DFT results

1. 6-atom Sn cluster on Si(100)-(2×1):H with one H on each dimer atom, lowest-energy geometry found, no chemical reaction with the support: PBEsol (remark: the same calculation in r2SCAN+rVV10 missed its lab check; rests on an intact structure that is metastable against reacting with the surface) dissociation energy into adsorbed 3-atom and 3-atom clusters 3.53 eV